First-principles data

formerly bare MgO(100) after exchanging 0.7 O per nm² for Cl at 2 Cl per O, cell area 1.41 nm²
functional: r²SCAN+rVV10
remark: from a provisional projection
Cl-Mg ICOHP (avg.), added Cl attached to 2 Mg: -1.16 eV
mean ICOBI per Cl–Mg bond, added Cl with 2 Mg neighbours: 0.16